Calculated properties

According to ωB97X-D3(BJ), the gas-phase oxidative addition Cu(hfac) + H2O → CuH(hfac)(OH) (hfac: hexafluoroacetylacetonate) (remark: a species has a lower, rearranged form) has a Hirshfeld charge on Cu in the product of 0.60 e.